Simulation summary

a 5-layer stack of MoS2 in AbA BcB CbC BcB CaC stacking, sites lettered from the bottom, anions in capitals by DFT-LDA (remark: not checked against measurements) → mean electrostatic potential at layer 2's atoms minus layer 1's (from the bottom) -68.6 mV, mean electrostatic potential at layer 3's atoms minus layer 2's (from the bottom) -2.6 mV, mean electrostatic potential at layer 4's atoms minus layer 3's (from the bottom) 0.6 mV, mean electrostatic potential at layer 5's atoms minus layer 4's (from the bottom) -93.6 mV
a 5-layer stack of WSe2 in AbA BcB CbC BaB AcA stacking, sites lettered from the bottom, anions in capitals by DFT-LDA (remark: not checked against measurements) → mean electrostatic potential at layer 2's atoms minus layer 1's (from the bottom) -50.8 mV, mean electrostatic potential at layer 3's atoms minus layer 2's (from the bottom) -2.5 mV, mean electrostatic potential at layer 4's atoms minus layer 3's (from the bottom) -64.4 mV, mean electrostatic potential at layer 5's atoms minus layer 4's (from the bottom) -77.8 mV
a 4-layer stack of WS2 in AbA BcB CbC AcA stacking, sites lettered from the bottom, anions in capitals by rev-vdW-DF2 with spin-orbit coupling (remark: not checked against measurements) → mean electrostatic potential at layer 2's atoms minus layer 1's (from the bottom) -51.8 mV, mean electrostatic potential at layer 3's atoms minus layer 2's (from the bottom) 0.0 mV, mean electrostatic potential at layer 4's atoms minus layer 3's (from the bottom) 51.8 mV
4-layer stack of BN in Ab Bc Ab Ba stacking, stacking sequence read from the bottom up, capital letters denote anions by rev-vdW-DF2 (remark: not checked against measurements) → mean electrostatic potential at layer 2's atoms minus layer 1's (from the bottom) 156.8 mV, mean electrostatic potential at layer 3's atoms minus layer 2's (from the bottom) -132.0 mV, mean electrostatic potential at layer 4's atoms minus layer 3's (from the bottom) -30.6 mV